Computed values

With RPBE//rev-vdW-DF2, we obtain for MoOBr* → MoBr* + O* on Mo(111) (remark: this method puts whole depositions too far uphill) a reaction energy with each species adsorbed separately of 0.19 eV.
With rev-vdW-DF2//r2SCAN+rVV10, we obtain for the reaction HfCp(NMe2)3 → C11H22HfN3* + H* (by C-H scission; HfCp(NMe2)3 = (cyclopentadienyl)tris(dimethylamido)hafnium) at a full inhibitor layer of ethanol (bound by EtOH → C2H5O* + ½ H2; 5.7 per nm²), less one molecule per cell, on clean (0001) facet of Ru (slab cell with a surface area of 1.57 nm²) (remark: not checked against measurements; the inhibitors move aside, over an unknown barrier) a reaction energy before product desorption, relative to the separated reactants of 0.35 eV.